First-principles data

Task: estimate the an independent-particle absorption spectrum (r²SCAN, shifted to HSE06's gap) result for Fe1 H6 Mg4 (space group Cmmm) (gap: HSE06, wavelength: 589, thickness: 500) (remark: on HSE06's gap).
Answer: α at λ = 589 nm 18.29 per μm, photovoltaic efficiency limit for an absorber thickness of 500 nm 26.7 %, refractive index n (λ = 589 nm) 3.40 and birefringence at 589 nm 0.860

Task: estimate the r²SCAN with independent particles and G0W0's gap result for In2 P2 Sr1 (space group P6_3/mmc) (gap: G0W0, wavelength: 589, thickness: 500).
Answer: α at λ = 589 nm 2.93 per μm and photovoltaic efficiency limit for an absorber thickness of 500 nm 24.8 %